At the LDA level, Ta substituting for Zr in BaSrZr2O6 (space group I-42m) (1 in 8) (remark: doubtful: it includes the strain energy of another functional's geometry) shows a ΔE$_{sub}$ of 2.16 eV.